Simulation summary

Q: What does HSE06+BSE give for wolframite-type ZnMoO4 (+1.5% [001] uniaxial strain)?
A: The binding energy of the lowest direct exciton is 0.504 eV, the energy of the lowest bright exciton is 3.267 eV and the refractive index at 589 nm with excitons is 2.428.

Task: estimate the DFT (PBEsol) result for WVSi2 (P-6m2) (remark: without LO-TO splitting).
Answer: highest zone-center phonon 445 cm-1

Task: estimate the r2SCAN+D3(BJ) result for GeBiSe3 (R-3).
Answer: volume 27.8 Å³/atom

Task: estimate the DFT (PBEsol) result for CsRhSe2 (R-3m).
Answer: electron effective mass 0.26 m_e